formula & system & theory & remark & result \\
\hline
Si$_{0.5}$Ge$_{0.5}$(100)-2×1 with one H saturating the dangling bond of each dimer atom & etch step (*Ge)(*Si)(*SiH)GeF + HF(g) + H2O(g) → (*Si)(*SiH)GeF2 + *GeH + H2O(g) (HF breaking the Ge-Ge back bond, with H2O as the proton's relay), at the Ge initially bonded to F (1.77 Å), Si (2.40 Å), Si (2.47 Å) and Ge (2.44 Å), breaking its 2.44 Å bond, 1.22 nm² cell & r2SCAN+rVV10 & one random arrangement of the alloy & length of the new Ge-F bond in the product 1.75 Å; length of the new Ge-H bond in the product 1.54 Å \\
Ge(111), with one H on each top Ge atom & etch step (*Ge)GeF3 → *GeF + GeF2(g) (GeF2 leaving; once the site has reacted with 2 HF), 1.25 nm² cell & r2SCAN+rVV10 & may include the relief of strain in an etched pit & length of the new Ge-F bond in the product 1.79 Å \\